Q: What does B2GP-PLYP-D3(BJ)//ωB97X-D3(BJ) give for FeI(CO)⁻ formation from gaseous FeI(CO)2 by electron-induced dipolar dissociation with loss of CO⁺ (remark: not checked against measurements)?
A: The thermochemical onset at 0 K is 13.54 eV.

Q: What does optB88-vdW//rev-vdW-DF2 give for SiCl2SiCl3* decomposition to SiCl3* + SiCl2* on an Si-terminated IrSi(011) slab with axes labelled so that b < a < c (remark: not checked against measurements)?
A: The reaction energy for separately adsorbed reactants and products is -1.33 eV.